Calculated properties

Al₂Pd₈Sb(100) surface [C2/m], slab thickness = 13.2 Å / DFT-HSE06 (remark: doubtful: it includes the strain energy of another functional's geometry) / surface energy σ: 1.56 J/m2
FeRh₄Si₂(10-11) surface [R-3m], slab thickness = 10.4 Å / vdW-DF-C09 (remark: doubtful: it includes the strain energy of another functional's geometry) / surface energy σ: 2.56 J/m2
CsKNa₂Te₂(10-10) surface [P-3m1], slab thickness = 4.6 Å / DFT-r2SCAN / surface energy σ: 0.47 J/m2
Ag₂CuMg(110) surface [Fm-3m], slab thickness = 6.7 Å / HSE12s (remark: doubtful: it includes the strain energy of another functional's geometry) / surface energy σ: 0.90 J/m2
La₂RhSn₄(010) surface [Amm2], slab thickness = 11.5 Å / PET-MAD-S 1.6 (machine-learned potential) (remark: doubtful: the cell's symmetry or starting geometry may have kept it from a lower structure) / surface energy σ: 1.05 J/m2
In₂OTi₆(111) surface [Fm-3m], slab thickness = 14.3 Å / DFT-PBEsol / surface energy σ: 2.11 J/m2
Au₅InPd₆(001) surface [Immm], slab thickness = 18.7 Å / DFT-HSE06 (remark: doubtful: it includes the strain energy of another functional's geometry) / surface energy σ: 1.21 J/m2
InY₈Zn₂(010) surface [C2/m], slab thickness = 7.7 Å / DFT (LDA) (remark: doubtful: it includes the strain energy of another functional's geometry) / surface energy σ: 1.23 J/m2